DFT results

formula, space group, case, functional, remark, result, observed
tetragonal Sn2TeSe, #123, -, r2SCAN, -, bulk modulus 49 GPa, -
monoclinic GaLuO3, #8, -, HSE06@PBE, -, theoretical widest gap near the Fermi level 3.726 eV; theoretical gap between filled and empty levels 3.726 eV, -
MgCO3, Pnma, -, PBE, -, lattice constant a 5.928 Å; lattice constant b 7.644 Å; lattice constant c 4.383 Å; density 2.820 g/cm³; mean distance to the nearest neighbour 1.457 Å; shortest distance between two atoms 1.290 Å, "MgCO3 (magnesite, R-3c): density 3 g/cm³ (specific gravity)"
monoclinic Hg2SSe, #8, "(010) facet, 8.5 Å film", PBEsol, -, theoretical smallest direct gap 0.912 eV, -
CaF2-type CoSi2, -, "point defect Ge_Si, 12.5% Ge", PBEsol, -, lattice constant a 5.341 Å; mean distance from the doped site to its 4 nearest neighbours 2.343 Å; change in volume per atom 1.779 %, -
In4AlGaAs6, Cm, "(010) surface, 12.6 Å film", PBE, -, theoretical band gap 0.83 eV, -
CuPt-ordered Ga2PAs, R3m, "(11-20) surface, 4.0 Å film", PET-OMAD-S (machine-learned potential), -, surface energy 0.71 J/m², -
tetragonal ScBS3, #119, "(100) facet, 5.1 Å film", PBE, doubtful, work function 3.83 eV, -
InAl2GaAs3Sb, Cm, "(010) surface, 8.3 Å film", r2SCAN, -, ionization potential 5.29 eV, -
orthorhombic MoSeTe, #31, "sheet, 4 layers", r2SCAN+D3(BJ), doubtful: the gap is so narrow that the bands may be crossed or inverted, theoretical smallest direct gap 0.073 eV, -
Sc3Al2N5, Immm, "(001) surface, 15.2 Å film", PBEsol, -, electron affinity 2.53 eV, -
trigonal Pb3HfZrTiO9, #156, -, PBEsol, -, theoretical band gap 2.75 eV, -